t-phase ZrO2 (space group P42/nmc) with 6.25 cation% Sn, in-plane lattice fixed to the polar phase's (001) plane at -2% biaxial strain, most stable orientation of this phase, one Zr30Sn2O64 special quasirandom structure by r²SCAN+rVV10 → average dynamical charge of Sn, Born (transverse) 4.44 e, average dynamical charge of Zr, Born (transverse) 5.43 e, average dynamical charge of O, Born (transverse) -2.68 e